{"compound": "Mg2Ru2Sn", "system": "(100) film, about 10 Å thick (on the ordered crystal's own axes)", "method": "GGA-PBEsol", "work function Φ [eV]": 3.92}
{"compound": "Nb2VC2(001)", "space_group": "C2/m, monoclinic", "system": "d_slab = 22.1 Å", "method": "optB88-vdW", "work function Φ [eV]": 3.35}
{"compound": "Zr2Sn(101)", "space_group": "I4/mcm, tetragonal", "system": "d_slab = 10.9 Å", "method": "HSE", "work function Φ [eV]": 3.58}
{"compound": "ZrTi3C2S2(11-20)", "space_group": "P3m1, trigonal", "system": "d_slab = 6.5 Å", "method": "HSE", "work function Φ [eV]": 3.48}
{"compound": "Pt2PdCu3(110)", "space_group": "P4/mmm, tetragonal", "system": "d_slab = 7.7 Å", "method": "DFT-LDA", "work function Φ [eV]": 5.53}
{"compound": "BaPb3(0001)", "space_group": "R-3m, rhombohedral", "system": "d_slab = 22.9 Å", "method": "r2SCAN+rVV10", "work function Φ [eV]": 3.08}
{"compound": "NbFe4B2(100)", "space_group": "Cmmm, orthorhombic", "system": "d_slab = 5.0 Å", "method": "HSE", "remark": "doubtful", "work function Φ [eV]": 4.34}
{"compound": "YHfN2(11-20)", "space_group": "R-3m, rhombohedral", "system": "d_slab = 8.2 Å", "method": "r2SCAN+SOC", "work function Φ [eV]": 2.83}